At the LDA level, rhombohedral Al$_{7}$As$_{2}$Sb$_{5}$ [No. 160] (+2% [11-20] uniaxial strain) shows a computed min. direct gap of 0.238 eV. According to rVV10, LaPtI [P-3m1] has a computed min. direct gap of 1.241 eV. According to DD-r2SCANH, orthorhombic Cs$_{3}$Au$_{2}$I [No. 71] has a computed min. direct gap of 4.464 eV. At the DD-RSH-CAM level, InAl3Se4 [P63mc] shows a computed min. direct gap of 2.714 eV.